Calculated properties

[DFT (PBEsol)] PtHf4N3 (P63/mmc, hexagonal): magnetic moment per atom = 0.0 Bohr magnetons per atom
[r2SCAN+U] CoSc2ZrO6 (Pna21, orthorhombic): magnetic moment per atom = 0.0 Bohr magnetons per atom